According to DFT-r2SCAN, the Mössbauer signal from 119Sn nuclei in tetragonal B2Rh5SnY2 [P4/mbm, #127] has an isomeric shift of Sn referred to CaSnO3 or SnO2 of 1.37 mm/s, a Sn quadrupole splitting of -1.03 mm/s, a zz component of the Sn electric-field-gradient tensor in its principal axis system of 12.4 ×10²¹ V/m² and a Sn quadrupolar asymmetry parameter ηQ of 0.00.
At the r²SCAN+rVV10 level, the Mössbauer signal from 119Sn nuclei in orthorhombic Ag2SSe2Sn [Cmc2_1, #36] shows an isomeric shift of Sn referred to CaSnO3 or SnO2 of 1.68 mm/s, a Sn quadrupole splitting of 1.25 mm/s, a zz component of the Sn electric-field-gradient tensor in its principal axis system of -14.4 ×10²¹ V/m² and a Sn quadrupolar asymmetry parameter ηQ of 0.54.
According to DFT-r2SCAN, the Mössbauer signal from 119Sn nuclei in hexagonal NSn3Zr5 [P6_3/mcm, #193] has an isomeric shift of Sn referred to CaSnO3 or SnO2 of 1.71 mm/s, a Sn quadrupole splitting of 1.44 mm/s, a zz component of the Sn electric-field-gradient tensor in its principal axis system of -15.9 ×10²¹ V/m² and a Sn quadrupolar asymmetry parameter ηQ of 0.77.
At the DFT-r2SCAN level, the Mössbauer signal from 119Sn nuclei in cubic HfIrRhSn [F-43m, #216] shows an isomeric shift of Sn referred to CaSnO3 or SnO2 of 1.19 mm/s, a Sn quadrupole splitting of -0.01 mm/s, a zz component of the Sn electric-field-gradient tensor in its principal axis system of 0.169 ×10²¹ V/m² and a Sn quadrupolar asymmetry parameter ηQ of 0.00.
At the DFT-r2SCAN level, the Mössbauer signal from 119Sn nuclei in cubic LaPt4Sn [F-43m, #216] shows an isomeric shift of Sn referred to CaSnO3 or SnO2 of 2.55 mm/s and a Sn quadrupole splitting of 0.00 mm/s.
According to r²SCAN+rVV10, the Mössbauer signal from 119Sn nuclei in orthorhombic AuGdSnTe3 [Cmcm, #63] has an isomeric shift of Sn referred to CaSnO3 or SnO2 of 3.68 mm/s, a Sn quadrupole splitting of -0.39 mm/s, a zz component of the Sn electric-field-gradient tensor in its principal axis system of 4.57 ×10²¹ V/m² and a Sn quadrupolar asymmetry parameter ηQ of 0.49.
At the DFT-r2SCAN level, the Mössbauer signal from 119Sn nuclei in monoclinic Na3PaS6Sn2 [C2/m, #12] shows an isomeric shift of Sn referred to CaSnO3 or SnO2 of 3.98 mm/s, a Sn quadrupole splitting of -0.03 mm/s, a zz component of the Sn electric-field-gradient tensor in its principal axis system of 0.29 ×10²¹ V/m² and a Sn quadrupolar asymmetry parameter ηQ of 0.81.
At the DFT-r2SCAN level, the 119Sn Mössbauer spectrum of La2Pd3Ga4Sn [P-4m2] shows an isomeric shift of Sn referred to CaSnO3 or SnO2 of 1.77 mm/s, a Sn quadrupole splitting of 0.84 mm/s, a zz component of the Sn electric-field-gradient tensor in its principal axis system of -10.2 ×10²¹ V/m² and a Sn quadrupolar asymmetry parameter ηQ of 0.00.
At the r²SCAN+rVV10 level, the Mössbauer signal from 119Sn nuclei in orthorhombic As3Ba3Sn [Pnma, #62] shows an isomeric shift of Sn referred to CaSnO3 or SnO2 of 2.20 mm/s, a Sn quadrupole splitting of 0.77 mm/s, a zz component of the Sn electric-field-gradient tensor in its principal axis system of -9.12 ×10²¹ V/m² and a Sn quadrupolar asymmetry parameter ηQ of 0.33.
At the DFT-r2SCAN level, the 119Sn Mössbauer spectrum of YZrSn [P4/nmm] shows an isomeric shift of Sn referred to CaSnO3 or SnO2 of 1.69 mm/s, a Sn quadrupole splitting of 0.04 mm/s, a zz component of the Sn electric-field-gradient tensor in its principal axis system of -0.53 ×10²¹ V/m² and a Sn quadrupolar asymmetry parameter ηQ of 0.00.
According to r²SCAN+rVV10, the Mössbauer signal from 119Sn nuclei in orthorhombic F5SbSn [Pbcm, #57] has an isomeric shift of Sn referred to CaSnO3 or SnO2 of 3.94 mm/s, a Sn quadrupole splitting of 1.40 mm/s, a zz component of the Sn electric-field-gradient tensor in its principal axis system of -16.9 ×10²¹ V/m² and a Sn quadrupolar asymmetry parameter ηQ of 0.07.
At the DFT-r2SCAN level, the Mössbauer signal from 119Sn nuclei in monoclinic AuPd6Sn [C2/m, #12] shows an isomeric shift of Sn referred to CaSnO3 or SnO2 of 1.42 mm/s, a Sn quadrupole splitting of 0.16 mm/s, a zz component of the Sn electric-field-gradient tensor in its principal axis system of -1.69 ×10²¹ V/m² and a Sn quadrupolar asymmetry parameter ηQ of 0.82.
According to DFT-r2SCAN, the Mössbauer signal from 119Sn nuclei in tetragonal Ge3Rh4SnY2 [P-4m2, #115] has an isomeric shift of Sn referred to CaSnO3 or SnO2 of 1.54 mm/s, a Sn quadrupole splitting of 1.08 mm/s, a zz component of the Sn electric-field-gradient tensor in its principal axis system of -13.0 ×10²¹ V/m² and a Sn quadrupolar asymmetry parameter ηQ of 0.00.
At the DFT-r2SCAN level, the Mössbauer signal from 119Sn nuclei in orthorhombic CaInPtSn [Amm2, #38] shows an isomeric shift of Sn referred to CaSnO3 or SnO2 of 1.83 mm/s, a Sn quadrupole splitting of -0.70 mm/s, a zz component of the Sn electric-field-gradient tensor in its principal axis system of 7.96 ×10²¹ V/m² and a Sn quadrupolar asymmetry parameter ηQ of 0.65.
At the r²SCAN+rVV10 level, the Mössbauer signal from 119Sn nuclei in trigonal Br6SnTlY [P-31c, #163] shows an isomeric shift of Sn referred to CaSnO3 or SnO2 of 4.23 mm/s, a Sn quadrupole splitting of -0.07 mm/s, a zz component of the Sn electric-field-gradient tensor in its principal axis system of 0.80 ×10²¹ V/m² and a Sn quadrupolar asymmetry parameter ηQ of 0.00.
According to DFT-r2SCAN, the Mössbauer signal from 119Sn nuclei in hexagonal CoMg14Sn [P-6m2, #187] has an isomeric shift of Sn referred to CaSnO3 or SnO2 of 2.25 mm/s, a Sn quadrupole splitting of -0.20 mm/s, a zz component of the Sn electric-field-gradient tensor in its principal axis system of 2.41 ×10²¹ V/m² and a Sn quadrupolar asymmetry parameter ηQ of 0.01.
At the r²SCAN+rVV10 level, the 119Sn Mössbauer spectrum of NH4SnBr3 [P21] shows an isomeric shift of Sn referred to CaSnO3 or SnO2 of 4.16 mm/s, a Sn quadrupole splitting of 0.33 mm/s, a zz component of the Sn electric-field-gradient tensor in its principal axis system of -3.92 ×10²¹ V/m² and a Sn quadrupolar asymmetry parameter ηQ of 0.39.
At the DFT-r2SCAN level, the Mössbauer signal from 119Sn nuclei in orthorhombic La5RuSn2 [Pbam, #55] shows an isomeric shift of Sn referred to CaSnO3 or SnO2 of 1.87 mm/s, a Sn quadrupole splitting of -0.49 mm/s, a zz component of the Sn electric-field-gradient tensor in its principal axis system of 5.84 ×10²¹ V/m² and a Sn quadrupolar asymmetry parameter ηQ of 0.11.
According to DFT-r2SCAN, the Mössbauer signal from 119Sn nuclei in monoclinic F7SnY [P2_1, #4] has an isomeric shift of Sn referred to CaSnO3 or SnO2 of -0.40 mm/s, a Sn quadrupole splitting of 0.22 mm/s, a zz component of the Sn electric-field-gradient tensor in its principal axis system of -2.44 ×10²¹ V/m² and a Sn quadrupolar asymmetry parameter ηQ of 0.81.
According to DFT-r2SCAN, the Mössbauer signal from 119Sn nuclei in hexagonal In4SnSr [P6/mmm, #191] has an isomeric shift of Sn referred to CaSnO3 or SnO2 of 2.83 mm/s, a Sn quadrupole splitting of 0.94 mm/s, a zz component of the Sn electric-field-gradient tensor in its principal axis system of -11.3 ×10²¹ V/m² and a Sn quadrupolar asymmetry parameter ηQ of 0.00.
According to DFT-r2SCAN, the Mössbauer signal from 119Sn nuclei in monoclinic PPd8Sn2 [C2/m, #12] has an isomeric shift of Sn referred to CaSnO3 or SnO2 of 1.48 mm/s, a Sn quadrupole splitting of 0.72 mm/s, a zz component of the Sn electric-field-gradient tensor in its principal axis system of -8.59 ×10²¹ V/m² and a Sn quadrupolar asymmetry parameter ηQ of 0.27.
At the DFT-r2SCAN level, the Mössbauer signal from 119Sn nuclei in hexagonal PdRhSn [P6_3/mmc, #194] shows an isomeric shift of Sn referred to CaSnO3 or SnO2 of 1.51 mm/s, a Sn quadrupole splitting of -1.10 mm/s, a zz component of the Sn electric-field-gradient tensor in its principal axis system of 13.3 ×10²¹ V/m² and a Sn quadrupolar asymmetry parameter ηQ of 0.00.
According to r²SCAN+rVV10, the Mössbauer signal from 119Sn nuclei in tetragonal Cl2F2SnTl2 [I4/mmm, #139] has an isomeric shift of Sn referred to CaSnO3 or SnO2 of 4.30 mm/s, a Sn quadrupole splitting of -0.30 mm/s, a zz component of the Sn electric-field-gradient tensor in its principal axis system of 3.66 ×10²¹ V/m² and a Sn quadrupolar asymmetry parameter ηQ of 0.00.
At the DFT-r2SCAN level, the Mössbauer signal from 119Sn nuclei in hexagonal In2Ni3Sn [P6/mmm, #191] shows an isomeric shift of Sn referred to CaSnO3 or SnO2 of 1.99 mm/s, a Sn quadrupole splitting of -3.37 mm/s, a zz component of the Sn electric-field-gradient tensor in its principal axis system of 40.7 ×10²¹ V/m² and a Sn quadrupolar asymmetry parameter ηQ of 0.00.
At the DFT-r2SCAN level, the 119Sn Mössbauer spectrum of LiRhSnO4 [Imma] shows an isomeric shift of Sn referred to CaSnO3 or SnO2 of 0.50 mm/s, a Sn quadrupole splitting of 0.76 mm/s, a zz component of the Sn electric-field-gradient tensor in its principal axis system of -8.63 ×10²¹ V/m² and a Sn quadrupolar asymmetry parameter ηQ of 0.58.
At the DFT-r2SCAN level, the Mössbauer signal from 119Sn nuclei in monoclinic F4SnZn [C2/c, #15] shows an isomeric shift of Sn referred to CaSnO3 or SnO2 of 4.04 mm/s, a Sn quadrupole splitting of 1.64 mm/s, a zz component of the Sn electric-field-gradient tensor in its principal axis system of 17.2 ×10²¹ V/m² and a Sn quadrupolar asymmetry parameter ηQ of 0.98.
According to DFT-r2SCAN, the 119Sn Mössbauer spectrum of Sc6MgSn [P4/mmm] has an isomeric shift of Sn referred to CaSnO3 or SnO2 of 1.59 mm/s, a Sn quadrupole splitting of -0.07 mm/s, a zz component of the Sn electric-field-gradient tensor in its principal axis system of 0.80 ×10²¹ V/m² and a Sn quadrupolar asymmetry parameter ηQ of 0.00.
At the r²SCAN+rVV10 level, the 119Sn Mössbauer spectrum of Mg5SnBr12 [C2/m] shows an isomeric shift of Sn referred to CaSnO3 or SnO2 of 4.29 mm/s, a Sn quadrupole splitting of -0.16 mm/s, a zz component of the Sn electric-field-gradient tensor in its principal axis system of 1.93 ×10²¹ V/m² and a Sn quadrupolar asymmetry parameter ηQ of 0.01.
According to r²SCAN+rVV10, the Mössbauer signal from 119Sn nuclei in trigonal Ag2Cl9K3Sn [P-3m1, #164] has an isomeric shift of Sn referred to CaSnO3 or SnO2 of 1.12 mm/s, a Sn quadrupole splitting of 0.01 mm/s, a zz component of the Sn electric-field-gradient tensor in its principal axis system of -0.158 ×10²¹ V/m² and a Sn quadrupolar asymmetry parameter ηQ of 0.00.
According to DFT-r2SCAN, the Mössbauer signal from 119Sn nuclei in orthorhombic Ru2SnY2 [Immm, #71] has an isomeric shift of Sn referred to CaSnO3 or SnO2 of 1.66 mm/s, a Sn quadrupole splitting of -1.57 mm/s, a zz component of the Sn electric-field-gradient tensor in its principal axis system of 17.1 ×10²¹ V/m² and a Sn quadrupolar asymmetry parameter ηQ of 0.82.
At the r²SCAN+rVV10 level, the Mössbauer signal from 119Sn nuclei in rhombohedral Ce3Cs3Se8Sn [R-3m, #166] shows an isomeric shift of Sn referred to CaSnO3 or SnO2 of 2.26 mm/s, a Sn quadrupole splitting of 0.09 mm/s, a zz component of the Sn electric-field-gradient tensor in its principal axis system of -1.12 ×10²¹ V/m² and a Sn quadrupolar asymmetry parameter ηQ of 0.00.
At the DFT-r2SCAN level, the Mössbauer signal from 119Sn nuclei in monoclinic CoF4Sn [C2, #5] shows an isomeric shift of Sn referred to CaSnO3 or SnO2 of 3.58 mm/s, a Sn quadrupole splitting of 1.90 mm/s, a zz component of the Sn electric-field-gradient tensor in its principal axis system of -22.1 ×10²¹ V/m² and a Sn quadrupolar asymmetry parameter ηQ of 0.49.